Simulation summary

Sc in place of one N atom in the top plane of the TiN(100) surface, Sc relaxes off the site
functional: rev-vdW-DF2
remark: magnetic, but relaxed without spin; metastable, as the impurity lies lower away from the site
height of Sc above the clean surface's top atoms: 1.82 Å
displacement of Sc from the lattice site: 1.82 Å
distance from Sc to the nearest Ti: 2.96 Å
distance from Sc to the nearest N: 3.51 Å
Bader charge of Sc: 0.30 e
largest displacement of a host atom: 0.14 Å

Sc in place of one Si atom 4.4 Å below the Si-terminated tetragonal WSi2(112) surface
functional: rev-vdW-DF2
height of Sc above the clean surface's top atoms: -4.11 Å
displacement of Sc from the lattice site: 0.30 Å
distance from Sc to the nearest W: 2.63 Å
distance from Sc to the nearest Si: 2.66 Å
Bader charge of Sc: 1.27 e
largest displacement of a host atom: 0.33 Å

Sc_Ti in TiSi(210) (Si/Ti-terminated, site depth 0.4 Å), in the b < c < a setting
functional: rev-vdW-DF2
height of Sc above the clean surface's top atoms: -0.13 Å
displacement of Sc from the lattice site: 0.29 Å
distance from Sc to the nearest Si: 2.61 Å
distance from Sc to the nearest Ti: 3.25 Å
Bader charge of Sc: 1.34 e
largest displacement of a host atom: 0.11 Å